First-principles data

## Y2PdAl in P4/mmm
r²SCAN results
field gradient Vzz (Al): -0.57 ×10²¹ V/m²
field gradient's asymmetry (Al): 0.00
quadrupole coupling size (Al): 2.04 MHz
highest NQR line (Al): 0.611 MHz

## Ag4OF in P2/m
r²SCAN results
field gradient Vzz (O): 8.96 ×10²¹ V/m²
field gradient's asymmetry (O): 0.45
quadrupole coupling size (O): 5.55 MHz
highest NQR line (O): 1.60 MHz
field gradient Vzz (F): 5.99 ×10²¹ V/m²
field gradient's asymmetry (F): 0.18

## Ba6SrIn2 in C2/m
r²SCAN results
field gradient Vzz (Sr): -3.54 ×10²¹ V/m²
field gradient's asymmetry (Sr): 0.70
quadrupole coupling size (Sr): 26.1 MHz
highest NQR line (Sr): 4.18 MHz
field gradient Vzz (In): 6.25 ×10²¹ V/m²
field gradient's asymmetry (In): 0.44

## Y2Pt4InGa3 in P-4m2
r²SCAN results
field gradient Vzz (Y): 5.34 ×10²¹ V/m²
field gradient's asymmetry (Y): 0.05
field gradient Vzz (In): -9.34 ×10²¹ V/m²
field gradient's asymmetry (In): 0.00
quadrupole coupling size (In): 174 MHz
highest NQR line (In): 29.0 MHz

## CaIrO3 in P6322
r²SCAN results
field gradient Vzz (Ca): -0.68 ×10²¹ V/m²
field gradient's asymmetry (Ca): 0.00
quadrupole coupling size (Ca): 0.667 MHz
highest NQR line (Ca): 0.143 MHz
field gradient Vzz (O): -10.6 ×10²¹ V/m²
field gradient's asymmetry (O): 0.07

## Ba3PdO in C2/c
r2SCAN+rVV10 results
field gradient Vzz (O): 0.64 ×10²¹ V/m²
field gradient's asymmetry (O): 0.55
quadrupole coupling size (O): 0.396 MHz
highest NQR line (O): 0.113 MHz

## Sc4Mg3Zr in P4/mmm
r²SCAN results
field gradient Vzz (Zr): 2.99 ×10²¹ V/m²
field gradient's asymmetry (Zr): 0.00
quadrupole coupling size (Zr): 12.7 MHz
highest NQR line (Zr): 3.82 MHz

## In2GeTe4 in I-42m
r2SCAN+rVV10 results
field gradient Vzz (In): -0.35 ×10²¹ V/m²
field gradient's asymmetry (In): 0.00
quadrupole coupling size (In): 6.51 MHz
highest NQR line (In): 1.08 MHz
field gradient Vzz (Ge): -0.48 ×10²¹ V/m²
field gradient's asymmetry (Ge): 0.00

## Rb2YGaBr6 in P21/c
r2SCAN+rVV10 results
field gradient Vzz (Rb): -1.32 ×10²¹ V/m²
field gradient's asymmetry (Rb): 0.30
quadrupole coupling size (Rb): 4.25 MHz
highest NQR line (Rb): 2.16 MHz
field gradient Vzz (Y): 0.90 ×10²¹ V/m²
field gradient's asymmetry (Y): 0.47

## Sc3BSe6 in Cmc21
r²SCAN results
field gradient Vzz (B): 0.145 ×10²¹ V/m²
field gradient's asymmetry (B): 0.23
quadrupole coupling size (B): 0.143 MHz
highest NQR line (B): 0.072 MHz

## MgRh2RuO6 in R3
r²SCAN results
field gradient Vzz (Mg): 0.61 ×10²¹ V/m²
field gradient's asymmetry (Mg): 0.19
quadrupole coupling size (Mg): 2.92 MHz
highest NQR line (Mg): 0.870 MHz
field gradient Vzz (Ru): 17.8 ×10²¹ V/m²
field gradient's asymmetry (Ru): 0.17

## CePd2Ge in Pnma
r²SCAN results
field gradient Vzz (Pd): -8.26 ×10²¹ V/m²
field gradient's asymmetry (Pd): 0.85
quadrupole coupling size (Pd): 132 MHz
highest NQR line (Pd): 35.7 MHz
field gradient Vzz (Ge): 4.99 ×10²¹ V/m²
field gradient's asymmetry (Ge): 0.99

## Pd2ZnBi in P4/mmm
r²SCAN results
field gradient Vzz (Pd): -1.76 ×10²¹ V/m²
field gradient's asymmetry (Pd): 0.00
quadrupole coupling size (Pd): 28.1 MHz
highest NQR line (Pd): 8.43 MHz
field gradient Vzz (Zn): 2.40 ×10²¹ V/m²
field gradient's asymmetry (Zn): 0.00

## Sr2ZnReO6 in I4/m
r²SCAN results
field gradient Vzz (Sr): -3.31 ×10²¹ V/m²
field gradient's asymmetry (Sr): 0.48
quadrupole coupling size (Sr): 24.4 MHz
highest NQR line (Sr): 3.99 MHz
field gradient Vzz (Zn): -0.84 ×10²¹ V/m²
field gradient's asymmetry (Zn): 0.55

## Mn2TaO5 in Cmcm
r2SCAN+U results
field gradient Vzz (Mn): 3.15 ×10²¹ V/m²
field gradient's asymmetry (Mn): 0.33
quadrupole coupling size (Mn): 25.1 MHz
highest NQR line (Mn): 7.39 MHz
field gradient Vzz (Ta): 8.42 ×10²¹ V/m²
field gradient's asymmetry (Ta): 0.68

## Ba2Pt6ZnAs in C2/m
r²SCAN results
field gradient Vzz (Ba): 3.06 ×10²¹ V/m²
field gradient's asymmetry (Ba): 0.86
quadrupole coupling size (Ba): 17.5 MHz
highest NQR line (Ba): 9.75 MHz
field gradient Vzz (Zn): -9.18 ×10²¹ V/m²
field gradient's asymmetry (Zn): 0.26

## La4Ga3 in R-3
r²SCAN results
field gradient Vzz (Ga): 4.29 ×10²¹ V/m²
field gradient's asymmetry (Ga): 0.53
quadrupole coupling size (Ga): 17.7 MHz
highest NQR line (Ga): 9.26 MHz

## MgAu2Ga3 in Immm
r²SCAN results
field gradient Vzz (Mg): 1.22 ×10²¹ V/m²
field gradient's asymmetry (Mg): 0.34
quadrupole coupling size (Mg): 5.86 MHz
highest NQR line (Mg): 1.72 MHz

## LiCm2HO3 in Immm
r²SCAN results
field gradient Vzz (Li): -0.30 ×10²¹ V/m²
field gradient's asymmetry (Li): 0.30
quadrupole coupling size (Li): 0.288 MHz
highest NQR line (Li): 0.146 MHz
field gradient Vzz (H): 0.27 ×10²¹ V/m²
field gradient's asymmetry (H): 0.15

## Cd4AsTe2I in I-42m
r2SCAN+rVV10 results
field gradient Vzz (Cd): 14.5 ×10²¹ V/m²
field gradient's asymmetry (Cd): 0.80
field gradient Vzz (As): 0.89 ×10²¹ V/m²
field gradient's asymmetry (As): 0.00
quadrupole coupling size (As): 6.72 MHz
highest NQR line (As): 3.36 MHz

## ordered ScIn0.75Ga0.25 in P4/mmm
r²SCAN results
field gradient Vzz (Ga): -8.82 ×10²¹ V/m²
field gradient's asymmetry (Ga): 0.00
quadrupole coupling size (Ga): 36.5 MHz
highest NQR line (Ga): 18.2 MHz

## Sc3In2Te6 in C2/m
r2SCAN+rVV10 results
field gradient Vzz (In): -0.69 ×10²¹ V/m²
field gradient's asymmetry (In): 0.04
quadrupole coupling size (In): 12.9 MHz
highest NQR line (In): 2.16 MHz

## FeNb2Se4 in C2/m
r²SCAN results
field gradient Vzz (Fe): 13.7 ×10²¹ V/m²
field gradient's asymmetry (Fe): 0.25
field gradient Vzz (Nb): -2.53 ×10²¹ V/m²
field gradient's asymmetry (Nb): 0.83
quadrupole coupling size (Nb): 19.6 MHz
highest NQR line (Nb): 3.08 MHz

## CaPdO3 in P6322
r²SCAN results
field gradient Vzz (Ca): -1.17 ×10²¹ V/m²
field gradient's asymmetry (Ca): 0.00
quadrupole coupling size (Ca): 1.16 MHz
highest NQR line (Ca): 0.248 MHz
field gradient Vzz (O): -14.0 ×10²¹ V/m²
field gradient's asymmetry (O): 0.06

## La4Sb3Te in I4/mmm
r2SCAN+rVV10 results
field gradient Vzz (Te): 0.58 ×10²¹ V/m²
field gradient's asymmetry (Te): 0.00

## ScRe2 in P63/mmc
r²SCAN results
field gradient Vzz (Sc): 0.13 ×10²¹ V/m²
field gradient's asymmetry (Sc): 0.00
quadrupole coupling size (Sc): 0.689 MHz
highest NQR line (Sc): 0.148 MHz

## Y2ScZn3 in P-3m1
r²SCAN results
field gradient Vzz (Y): -0.19 ×10²¹ V/m²
field gradient's asymmetry (Y): 0.00
field gradient Vzz (Sc): 0.20 ×10²¹ V/m²
field gradient's asymmetry (Sc): 0.00
quadrupole coupling size (Sc): 1.08 MHz
highest NQR line (Sc): 0.231 MHz

## TaW8 in I4/mmm
r²SCAN results
field gradient Vzz (Ta): -4.42 ×10²¹ V/m²
field gradient's asymmetry (Ta): 0.00
quadrupole coupling size (Ta): 339 MHz
highest NQR line (Ta): 72.6 MHz

## SrRh3Si2 in Imma
r²SCAN results
field gradient Vzz (Sr): 8.62 ×10²¹ V/m²
field gradient's asymmetry (Sr): 0.12
quadrupole coupling size (Sr): 63.6 MHz
highest NQR line (Sr): 10.6 MHz
field gradient Vzz (Si): -3.29 ×10²¹ V/m²
field gradient's asymmetry (Si): 0.68

## C10H14Cu2I2N4Se2 in P21/c
r2SCAN+rVV10 results
field gradient Vzz (Cu): -0.95 ×10²¹ V/m²
field gradient's asymmetry (Cu): 0.82
quadrupole coupling size (Cu): 5.06 MHz
highest NQR line (Cu): 2.80 MHz
field gradient Vzz (Se): 52.9 ×10²¹ V/m²
field gradient's asymmetry (Se): 0.67

## Sc2Pd3Cu in P-3m1
r²SCAN results
field gradient Vzz (Cu): -0.65 ×10²¹ V/m²
field gradient's asymmetry (Cu): 0.00
quadrupole coupling size (Cu): 3.46 MHz
highest NQR line (Cu): 1.73 MHz

## MgAg4Sb2 in R-3m
r²SCAN results
field gradient Vzz (Mg): 0.18 ×10²¹ V/m²
field gradient's asymmetry (Mg): 0.00
quadrupole coupling size (Mg): 0.881 MHz
highest NQR line (Mg): 0.264 MHz
field gradient Vzz (Sb): 6.22 ×10²¹ V/m²
field gradient's asymmetry (Sb): 0.00